DFT results

[ωB97M-V//r2SCAN+rVV10] α-cristobalite SiO2(101) with 4.9 single silanols per nm², reaction O-InMe2* + H2O → O-InMe(OH)* + CH4 (co-reactant's ligand exchange; following O-H* + InMe3 → O-InMe2* + CH4; the grafted In is bonded to one O and one OH of the surface), 1.63 nm² cell (remark: r2SCAN+rVV10 missed its lab check on barriers): surface reaction barrier from the adsorbed reactant, E_act = 1.30 eV, energy of the transition state above the separated reactants = 0.57 eV, energy barrier of the reverse surface reaction, from adsorbed products = 1.62 eV
[r2SCAN+rVV10] hydroxyl-covered α-Al2O3(0001) surface bearing 15.3 bridging OH groups nm⁻², reaction O-MoCl4* + H2O → O-MoCl3(OH)* + HCl (co-reactant's ligand exchange; following O-H* + MoCl5 → O-MoCl4* + HCl; the grafted Mo is bonded to one O of the surface), periodic surface cell, 1.37 nm² (remark: this method missed its lab check on barriers): surface reaction barrier from the adsorbed reactant, E_act = 0.84 eV, energy of the transition state above the separated reactants = 0.08 eV, energy barrier of the reverse surface reaction, from adsorbed products = 0.40 eV, overall barrier height, largest energy difference between any state and a later, higher one, counting desorption = 1.00 eV
[r2SCAN+rVV10] clean (100) surface of TiN, reaction Hf(MeCp)2Me(OMe) → C14H19HfO* + H* (by C-H scission, with the H going to the surface's N; Hf(MeCp)2Me(OMe) = methoxo(methyl)bis(methylcyclopentadienyl)hafnium), simulation cell cross-section 1.16 nm² (remark: this method missed its lab check on barriers): ETS − EIS, with the adsorbed state as initial state (IS) = 1.03 eV, saddle-point energy relative to the isolated reactants = -0.38 eV
[HSE06-D3(BJ)//r2SCAN+rVV10] AlN(0001) with a mixed 3:1 NH2:NH3 termination, one group on every top Al atom, reaction N-H* + Ru(cymene)(chd) → N-Ru(cymene)(chd·H)* (Ru(cymene)(chd) = (1,3-cyclohexadiene)(p-cymene)ruthenium), simulation cell cross-section 1.00 nm² (remark: r2SCAN+rVV10 missed its lab check on barriers; a higher saddle may lie on the way; a lower path may exist; crowded by its periodic images; the polar slab has an unscreened field): ETS − EIS, with the adsorbed state as initial state (IS) = 2.36 eV, saddle-point energy relative to the isolated reactants = 1.42 eV
[rev-vdW-DF2//r2SCAN+rVV10] Si(001)-(2×1), bare except at the reaction site, reaction H* + H* → H2(g) (recombinative desorption) at neighbouring atoms of two dimers in one row (Si-H and Sn-H), periodic surface cell, 2.36 nm² (remark: r2SCAN+rVV10 missed its lab check on barriers; a state with two lone dangling bonds may have a lower, spin-polarized form): E_act = 1.15 eV, energy barrier of the reverse surface reaction, from adsorbed products = 0.33 eV
[rev-vdW-DF2//r2SCAN+rVV10] bare Mo(110), reaction CF3COOH → C2OF3* + O* + H* (in which further bonds part too), 1.12 nm² cell (remark: r2SCAN+rVV10 missed its lab check on barriers): ETS − EIS, with the adsorbed state as initial state (IS) = 0.62 eV, saddle-point energy relative to the isolated reactants = -1.48 eV
[rev-vdW-DF2//r2SCAN+rVV10] GaN(10-10) with NH2 on every surface Ga and H on every surface N, one per atom, reaction N-GaMe2* + H → N-GaMe(CH2)* + H2 (hydrogen abstraction by a radical; following N-H* + GaMe3 → N-GaMe2* + CH4; the grafted Ga is bonded to one N and one NH2 of the surface), periodic surface cell, 0.99 nm² (remark: not checked against measurements): surface reaction barrier from the adsorbed reactant, E_act = 0.23 eV, energy of the transition state above the separated reactants = 0.02 eV, energy barrier of the reverse surface reaction, from adsorbed products = 0.34 eV, overall barrier height, largest energy difference between any state and a later, higher one, counting desorption = 0.23 eV
[rev-vdW-DF2//r2SCAN+rVV10] F-terminated m-HfO2(-111) (18.3 F nm⁻²), ligand transfer F* + Sn(acac)2 → acac* + SnF(acac), which hands acac to a top Hf atom (originally bonded to 5 F and 3 O), 1.31 nm^2 surface supercell (remark: r2SCAN+rVV10 missed its lab check on barriers; a lower path may exist; crowded by its periodic images; the starting site has a lower form; the surface is metastable, as it has a lower form): forward activation barrier starting from the adsorbed reactant = 0.27 eV, ΔETS (relative to the separated reactants) = -0.37 eV, transition-state energy relative to the adsorbed products = 1.52 eV